Calculated properties

formula & symmetry & method & remark & result \\
\hline
Gd$_{2}$CdS$_{4}$ & Fd$\bar{3}$m & r2SCAN+rVV10 & - & splitting between the top valence band and the next same-spin band 0.00 eV \\
α-Cu$_{3}$(AsO$_{4}$)$_{2}$ & P2$_{1}$/c & DFT (r2SCAN) & - & second-order elastic constant C$_{44}$ 54.7 GPa; second-order elastic constant C$_{55}$ 64.4 GPa; second-order elastic constant C$_{66}$ 47.7 GPa; second-order elastic constant C$_{15}$ 11.3 GPa; second-order elastic constant C$_{25}$ 9.8 GPa; second-order elastic constant C$_{35}$ 10.7 GPa \\
KScCl2F2 & P4/mmm & r2SCAN shifted to the HSE06 gap & - & ordinary refractive index at 589 nm 1.56; refractive index along the c axis at 589 nm 1.68 \\
RbKPtP$_{2}$ & Cmcm & r2SCAN+rVV10 & - & 3p orbital population per P atom (occupied states) 3.9; barycentre of the filled part of the P 3p band referenced to the valence band edge E$_{v}$ -3.60 eV \\
Hf$_{2}$MoCo & P4/mmm & DFT (r2SCAN) & - & Fermi-level DOS including spin-orbit effects 0.76 per eV per atom \\
Pd(NO$_{3}$)$_{2}$·2H$_{2}$O & P2$_{1}$/c & r2SCAN+rVV10 & - & distance between the nearest hydrogen and oxygen atoms 0.98 Å; distance between the nearest nitrogen and oxygen atoms 1.21 Å; distance between the nearest palladium and oxygen atoms 2.00 Å \\
Na$_{2}$AgBr$_{3}$ & Immm & r2SCAN+rVV10 & - & hole effective mass along the b axis 0.49 m_e; hole eff. mass (a direction) 11 m_e; effective hole mass along the crystallographic c axis 22 m_e \\
C-type GaP$_{3}$O$_{9}$ & Cc & DFT (r2SCAN) & - & E$_{f}$ -2.29 eV per atom \\
Cu$_{6}$InSn & P$\bar{6}$m2 & DFT (r2SCAN) & metallic, and in good metals electrons carry most of the heat & electronic thermal conductivity κ$_{e}$ at room temperature estimated using the Wiedemann-Franz law 100 W/m-K; B/G ratio 2.82; longitudinal sound velocity 4.46 km/s; sound velocity v$_{T}$ (shear mode) 2.19 km/s; mean acoustic wave velocity 2.46 km/s; Debye temperature T$_{D}$ 304 K; minimum lattice thermal conductivity 0.85 W/m-K \\
Zr2RhAu6 & C2/m & DFT (r2SCAN) & - & real permittivity ε′ at 633 nm 5.0; absorptive part ε$_{2}$ of the complex permittivity for 633 nm light 23 \\
BaAlGeF & P4/nmm & DFT (r2SCAN) & - & V/N 22.1 Å3/atom \\
LiMoO$_{2}$(PO$_{4}$) & P2$_{1}$/c & r2SCAN shifted to the HSE06 gap & - & absorption threshold for vertical transitions at α = 1 μm⁻¹ 4.44 eV; calculated absorption threshold measured from the band-gap energy 0.11 eV; absorption threshold for vertical transitions at α = 10 μm⁻¹ 4.94 eV; direct contribution to the absorption coefficient at 589 nm 0.00 per μm; limiting efficiency of a 0.5-micrometre-thick solar cell based on the direct absorption spectrum 0.0 % \\
LaAg$_{2}$MnCl$_{8}$ & P$\bar{1}$ & hybrid DFT (HSE06) & - & calculated lowest direct bandgap 1.58 eV \\
C$_{4}$H$_{5}$N$_{9}$Zn & P2$_{1}$/c & r2SCAN+rVV10 & - & avg. Bader charge (Zn) 1.29 e; avg. Bader charge (C) 0.72 e; avg. Bader charge (N) -0.55 e; avg. Bader charge (H) 0.15 e \\
GdIrH$_{3}$ & Cmcm & DFT (r2SCAN) & - & size of the spin moment per gadolinium atom with spin-orbit interaction included 6.88 Bohr magnetons; net spin magnetisation including spin-orbit coupling 7.08 μB per formula unit \\
MgNiGeO4 & Imma & r2SCAN+U & - & bulk modulus 192 GPa \\
PbTa$_{3}$(PO$_{4}$)$_{6}$ & R3 & DFT (r2SCAN) & - & saturation magnetic polarisation J$_{s}$ 0.024 T \\
LaSc$_{2}$Zr & R3m & DFT (r2SCAN) & - & reflectivity at 450 nm 63 %; reflectivity at 550 nm 62 %; reflectivity at 633 nm 62 %; reflectivity at 650 nm 62 % \\
Sr$_{3}$Ge$_{2}$As$_{4}$ & C2/c & r2SCAN+rVV10 shifted to the HSE06 gap & - & b-axis refractive index at 589 nm 3.69; refractive index at 60° from [001] at a wavelength of 589 nm 3.83; n(589 nm) at 28° from the a axis 3.93 \\
NiGeS$_{3}$ & Amm2 & r2SCAN+rVV10 & - & distance between the nearest nickel and sulfur atoms 2.19 Å; distance between the nearest germanium and sulfur atoms 2.21 Å \\
Na$_{2}$NiCoF$_{6}$ & P2$_{1}$/c & r2SCAN+U shifted to the HSE06 gap & - & long-wavelength limit of the optical refractive index n$_{∞}$ 1.47; clamped-ion dielectric permittivity ε(∞) 2.17; n at 589 nm 1.48; optical birefringence (λ → ∞) 0.001; Δn at 589 nm 0.001; Abbe number 69 \\
CuCo$_{5}$Te$_{8}$ & F$\bar{4}$3m & DFT (r2SCAN) & - & distance between the nearest cobalt and tellurium atoms 2.52 Å; distance between the nearest copper and tellurium atoms 2.55 Å \\
Pd$_{7}$Pt$_{2}$ & P$\bar{3}$1m & DFT (r2SCAN) & - & L* 88; CIELAB red-green coordinate a* 1; colour coordinate b* 3; C* value in CIELAB color space 3 \\
MgGaN & P4/nmm & DFT (r2SCAN) & metallic, and in good metals electrons carry most of the heat & B/G ratio 1.49; longitudinal sound velocity 6.76 km/s; sound velocity v$_{T}$ (shear mode) 4.03 km/s; mean acoustic wave velocity 4.46 km/s; Debye temperature T$_{D}$ 572 K; minimum lattice thermal conductivity 1.5 W/m-K \\